First-principles data

Formula; Space group; Case; Theory; ¹¹⁵In nuclear quadrupole coupling constant [MHz]; Spin density integrated over the atom's Voronoi cell [electrons]
c-indium(III) oxide; -; Hf dopant on an In site adjacent to a Mg dopant on an In site, charge +1, spin 1/2, on the In site with 6 O at a mean 2.18 Å and the In site with 6 O at a mean 2.19 Å, about C1 symmetry, nucleus: In with 5 O at 2.09 to 2.19 Å, 2.58 Å from the atom with the most spin; PBEsol on HSE06 geometries; 130; -0.001
InGaZnO4; P2/m; Hf on In's site next to Li on Zn's site, Ga and Zn ordered in rows, charge +1, spin 1/2, on the In site with 6 O at a mean 2.19 Å, about C1 symmetry, nucleus: In with 6 O at 2.16 to 2.23 Å, 4.63 Å from the atom with the most spin; DD-PBE0 on HSE06 geometries; 198; 0.000